First-principles data

HSE06 gives AlCoGe (P4/nmm) (+1% (110) biaxial strain) an average DOS within approximately ±0.2 eV of the Fermi level of 0.254 states/eV per atom, a spin polarization near the Fermi level of 1.37 %, a largest single-site spin moment (m_max) of 0.955 Bohr magnetons, an elastic strain energy of 2.272 meV/atom and a mean in-plane stress σ∥ (positive = tensile) of 2.629 GPa.
rev-vdW-DF2 predicts that SrAuSi (P-6m2) has an average DOS within approximately ±0.2 eV of the Fermi level of 0.538 states/eV per atom and an average Fermi velocity of 5.528 10⁵ m/s.
r2SCAN gives rock-salt LaO (Fm-3m) (+1.5% biaxial strain in the (001) plane) (remark: doubtful) an electrical resistivity at 300 K of 42.6 μΩ cm. Measurements on unstrained LaO (NaCl type, Fm-3m) find a resistivity of 270 μΩ cm (300 K).
SevenNet-l3i5+D3(BJ) (machine-learned potential) gives Sb2Se2Te (R3m) (+2.4% uniaxial strain along [1-100]) (remark: without LO-TO splitting) a highest Γ-point phonon frequency of 189 cm⁻¹.